{"compound": "amorphous Al2O3 with 7.2×10¹⁴ OH/cm²", "system": "reaction O-H* + Si2H6 → O-SiH2(SiH3)* + H2, supercell area 1.11 nm², p_gas = 10 Pa", "method": "transition-state theory on r²SCAN+rVV10", "remark": "this method missed its lab check on sticking probabilities; includes a surface proton's move; one patch of a glass that a learned potential made; the slab has a lower form; with estimated vibrations", "lg(A/s⁻¹) for the forward reaction of the adsorbed reactant, T = 250 °C": 11.0, "log10 of the surface reaction rate constant relative to the adsorbed state, k in s⁻¹, T = 250 °C": 2.2}
{"compound": "clean (0001) surface of ruthenium", "system": "reaction Ru(chd)(CO)3 → C9H7O3Ru* + H* (by C-H scission; Ru(chd)(CO)3 = tricarbonyl(1,3-cyclohexadiene)ruthenium), supercell area 1.01 nm², p_gas = 10 Pa", "method": "transition-state theory on r²SCAN+rVV10", "remark": "this method missed its lab check on sticking probabilities; a lower path may exist; with estimated vibrations", "lg(A/s⁻¹) for the forward reaction of the adsorbed reactant, T = 250 °C": 13.0, "log10 of the surface reaction rate constant relative to the adsorbed state, k in s⁻¹, T = 250 °C": 1.6}